When the tetragonal Zr4CrZn3(110) surface (P4/mmm) (film thickness 4.6 Å) is calculated with HSE06, the net magnetization is 0.03 μB per atom. When the orthorhombic LaYCo2(010) surface (Amm2) (film thickness 4.0 Å) is calculated with PBEsol+SOC, the net magnetization is 0.32 μB per atom. We ran r2SCAN on a (100)-oriented film of CoPt2Ni (thickness ≈ 9 Å, indexed as {110} in the underlying tetragonal cell, Sn substituted for the outermost Pt) and found that its net magnetization is 0.72 μB per atom. We ran PBEsol on monoclinic MnAg4Au4Cu2 (Cm) and found that its net magnetization is 0.38 μB per atom. When tetragonal V2MnRu3 (P4/mmm) is calculated with PBEsol (remark: not the ground state), the net magnetization is 0.71 μB per atom. We ran r2SCAN on the monoclinic Fe2CoPdNi2(100) surface (C2/m) (film thickness 3.8 Å) and found that its net magnetization is 1.78 μB per atom. When the cubic NbFe2In(110) surface (Fm-3m) (film thickness 8.6 Å) is calculated with MS-PBEl, the net magnetization is 0.89 μB per atom. When orthorhombic Hf2Fe2Ir4Co3NiGa4 (Fmm2) is calculated with BEEF-vdW, the net magnetization is 0.45 μB per atom. We ran PBEsol on the trigonal NiAgCu4(10-10) surface (P-3m1) (film thickness 4.5 Å) and found that its net magnetization is 0.06 μB per atom. When Mn2CoZn (F-43m) is calculated with TASK, the net magnetization is 2.08 μB per atom. When the (110) surface of FePt5 (P4/mmm) (3.9 Å film) is calculated with r2SCAN, the net magnetization is 0.96 μB per atom. We ran PBEsol+U on the orthorhombic SrCuCo2F8(010) surface (Cmmm) (film thickness 10.8 Å) and found that its net magnetization is 0.58 μB per atom.